Computed values

Calculations on the reaction ScCp2Cl* → Sc(cyclo[CCHCHCHCH])CpCl* + H* on Al/Sc-terminated Al3Sc(111) precovered with 2.5 (Cp) per nm² (2.03 nm² cell) with optB88-vdW//rev-vdW-DF2 (remark: the same calculation in rev-vdW-DF2 missed its lab check on clean surfaces' barriers; the surface itself rearranges; any barrier to entering the layer is left out) yield a saddle-point energy with respect to the gaseous reactant of -0.02 eV. Calculations on an O atom (bonded to 4 Zn; 3.64 Å from the defect) at interstitial H (charge -1; as a hydroxyl; nearest metals Zn at 2.4 Å, Zn at 2.4 Å, Zn at 2.6 Å, Zn at 2.8 Å and In at 2.9 Å) in amorphous In-Zn oxide (In:Zn = 1:5) with r2SCAN meta-GGA (remark: not checked against measurements; a learned potential made the glass; it may ionize in a larger cell; metals trap two of the electrons, and in HSE06 such forms are almost never as stable as charge +1; without the cell's charged background, about 0.2 eV higher per unit of positive charge; with the core hole its sign may differ) yield an initial-state ΔBE(O 1s) vs. the O mean in the defect-free film of 0.31 eV and an initial-state O 1s core-level binding energy shift relative to the same atom in the defect-free structure of 0.11 eV. Calculations on an O atom (bonded to 2 Ga and 1 Zn; 2.77 Å from the defect) at interstitial H (charge -1; as a hydroxyl; nearest metals Zn at 2.3 Å, Ga at 2.4 Å, Zn at 2.9 Å, Ga at 2.9 Å and Ga at 3.1 Å) in amorphous GaZnO_x (Ga/Zn = 2/1) with HSE06 on r2SCAN geometries (remark: such values missed their lab check; a learned potential made the glass; metals trap two of the electrons; includes a lasting rearrangement of the glass) yield a ¹⁷O quadrupolar coupling constant C_Q of 5.23 MHz. Calculations on an H atom (neighbours Ga at 1.60 Å (which has 4 O), Zn at 2.09 Å (4 O); nearest O at 2.38 and 2.47 Å) at interstitial H (charge -1; as H on metal; nearest metals Ga at 1.6 Å, Zn at 2.1 Å, In at 2.8 Å, Zn at 3.0 Å and Zn at 3.2 Å) in amorphous In-Ga-Zn oxide (In:Ga:Zn = 1:2:1) with r2SCAN meta-GGA (remark: such values missed their lab check, which had only other elements; a learned potential made the glass; usually not the lowest form at this charge) yield a ²H quadrupole coupling constant C_Q of 0.063 MHz and an electric field gradient asymmetry parameter of 0.28.